## AuGeTe4 (space group C2/m), -1.2% biaxial strain in the (010) plane
rev-vdW-DF2 results
calculated band gap: 0.00 eV

## BaClBr (space group P4/nmm)
TASK results
calculated band gap: 6.93 eV

## SrCaAsI (space group R3m)
HSE06 results
calculated band gap: 2.26 eV

## ordered CaS0.5Se0.5 (space group P-4m2)
r²SCAN results
calculated band gap: 3.50 eV

## MoNi (space group P4/mmm)
HISS results
calculated band gap: 0.00 eV

## Cu2VTeS3 (space group Cm), +0.75% (001) biaxial strain
HISS+SOC results
calculated band gap: 0.00 eV

## GaBAs2 (space group P-4m2), pressure: 12 GPa
PBE0-1/3 results
calculated band gap: 2.13 eV

## Rb2AuCuSe2 (space group C2/m), ε_[001] = +2%, uniaxial
PBEsol results
calculated band gap: 1.36 eV